Formula	Space group	Method	Remark	Energy of mixing from In6P2As3Sb and Al6P2As3Sb in the Cm structure [meV/atom]
Al4In2P2As3Sb	Cm	SCAN	doubtful: it includes the strain energy of another functional's geometry	10.92